Simulation summary

| Compound | System | Method | Remark | Initial-state O 1s binding energy shift (averaged over O atoms within 4 Å of the defect, relative to the same atoms in the defect-free structure, mean of 48 sites) [eV] | Defect-induced change in the average initial-state 1s binding energy of the same oxygen atoms within 4 Å of the defect (minimum across 48 sites) [eV] | Maximum over 48 defect sites of the mean initial-state O 1s core-level binding-energy shift of O atoms within 4 Å of the defect, relative to the same atoms without the defect [eV] |
|---|---|---|---|---|---|---|
| a-InGaZnO4 | O vacancy holding one H (charge +1) | r2SCAN | not checked against measurements; a learned potential made the glass; without the cell's charged background, about 0.2 eV higher per unit of positive charge; with the core hole its sign may differ; some sites aren't minima in HSE06; some sites include a lasting rearrangement of the glass | 0.11 | -0.05 | 0.26 |